Calculated properties

5-layer stack of BN in Ab Bc Cb Ac Ca stacking, stacking notation starts at the bottom, capitals mark anions | optB86b-vdW (remark: not checked against measurements) | lattice constant (fixed at the lone layer's): 2.510 Å | interlayer binding energy (per interface): 25.43 meV/Å² | electrostatic potential step (vacuum above minus below): -4.1 mV | out-of-plane 2D polarization (positive upward): -0.036 pC/m